Crystal  Case  Theory  Remark  log10(R_W(110)/R_Si₃N₄) for uptake at 250 °C  log10(R_W(110)/R_Si₃N₄) for uptake at 400 °C  log10(R_W(110)/R_Si₃N₄) for uptake at 550 °C
bare W(110) vs. amorphous Si₃N₄, NH₂ and NH densities 4.3 and 4.3 nm⁻²  initial uptake of MoCl5 after the inhibitor aniline (100 Pa; a full layer wherever it stays), 10 Pa precursor partial pressure  transition-state theory on r2SCAN+rVV10 (no better than guessing on published processes)  this method missed its lab check on sticking probabilities; first steps on ideal surfaces, not a film's selectivity; one patch of a glass that a learned potential made; the slab has a lower form; this approach missed its lab check on selectivity; uptake on Si3N4 may be too high; uptake on W(110) may be too high  0.0  0.1  0.5